{"compound": "MgPd6As2", "space_group": "C2/m", "method": "r²SCAN", "resistivity × MFP, worst axis [×10⁻¹⁶ Ω m²]": 16.6}
{"compound": "Mg5Ag4", "space_group": "I4/mmm", "method": "r²SCAN", "resistivity × MFP, worst axis [×10⁻¹⁶ Ω m²]": 11.8}
{"compound": "V5Mn4Ga", "space_group": "P4/mmm", "method": "r²SCAN", "resistivity × MFP, worst axis [×10⁻¹⁶ Ω m²]": 654}
{"compound": "Ti5NbZn6", "space_group": "Immm", "method": "r²SCAN", "resistivity × MFP, worst axis [×10⁻¹⁶ Ω m²]": 32.4}
{"compound": "Pd9Cu2Zn", "space_group": "P4/mmm", "method": "r²SCAN", "resistivity × MFP, worst axis [×10⁻¹⁶ Ω m²]": 7.71}
{"compound": "LaCeAg2Sb4", "space_group": "P4mm", "method": "r²SCAN+rVV10", "resistivity × MFP, worst axis [×10⁻¹⁶ Ω m²]": 212, "current spin polarization [%]": -62}
{"compound": "Pd5Pt2Zn2", "space_group": "Cc", "method": "r²SCAN", "resistivity × MFP, worst axis [×10⁻¹⁶ Ω m²]": 27.3}
{"compound": "Co2AgZn3", "space_group": "Cmmm", "method": "r²SCAN", "resistivity × MFP, worst axis [×10⁻¹⁶ Ω m²]": 14.2, "current spin polarization [%]": 92}
{"compound": "EuNi2P4", "space_group": "Fddd", "method": "r²SCAN", "resistivity × MFP, worst axis [×10⁻¹⁶ Ω m²]": 39.5}
{"compound": "MnAu6Al2", "space_group": "C2/m", "method": "r²SCAN", "resistivity × MFP, worst axis [×10⁻¹⁶ Ω m²]": 43.1}
{"compound": "YNi2Al2", "space_group": "I4/mmm", "method": "r²SCAN", "resistivity × MFP, worst axis [×10⁻¹⁶ Ω m²]": 16.2}
{"compound": "Pd5Pt2Al", "space_group": "Pbam", "method": "r²SCAN", "resistivity × MFP, worst axis [×10⁻¹⁶ Ω m²]": 12.6}
{"compound": "YSc3Rh", "space_group": "Pmmn", "method": "r²SCAN", "resistivity × MFP, worst axis [×10⁻¹⁶ Ω m²]": 38.3}
{"compound": "YGa2Al2", "space_group": "I4/mmm", "method": "r²SCAN", "resistivity × MFP, worst axis [×10⁻¹⁶ Ω m²]": 14.0}
{"compound": "Mg4NiIn", "space_group": "C2/c", "method": "r²SCAN", "resistivity × MFP, worst axis [×10⁻¹⁶ Ω m²]": 19.9}
{"compound": "Ag4In5Ga", "space_group": "C2/m", "method": "r²SCAN", "resistivity × MFP, worst axis [×10⁻¹⁶ Ω m²]": 13.9}
{"compound": "Pd14PtAg", "space_group": "Amm2", "method": "r²SCAN", "resistivity × MFP, worst axis [×10⁻¹⁶ Ω m²]": 10.7, "current spin polarization [%]": 20}
{"compound": "La2Zn2Ge", "space_group": "C2/m", "method": "r²SCAN", "resistivity × MFP, worst axis [×10⁻¹⁶ Ω m²]": 83.3}
{"compound": "V2WP3", "space_group": "Pmc21", "method": "r²SCAN", "resistivity × MFP, worst axis [×10⁻¹⁶ Ω m²]": 53.2}
{"compound": "V4W2Al3C3", "space_group": "C2/c", "method": "r²SCAN", "resistivity × MFP, worst axis [×10⁻¹⁶ Ω m²]": 29.9}
{"compound": "TiIr", "space_group": "Amm2", "method": "r²SCAN", "resistivity × MFP, worst axis [×10⁻¹⁶ Ω m²]": 15.1}
{"compound": "SrCaPtAl", "space_group": "R3m", "method": "r²SCAN+rVV10", "resistivity × MFP, worst axis [×10⁻¹⁶ Ω m²]": 20.7}
{"compound": "ZrTiRh4Zn2", "space_group": "P4/mmm", "method": "r²SCAN", "resistivity × MFP, worst axis [×10⁻¹⁶ Ω m²]": 43.3}
{"compound": "MgAg2Ga", "space_group": "P63/mmc", "method": "r²SCAN", "resistivity × MFP, worst axis [×10⁻¹⁶ Ω m²]": 20.9}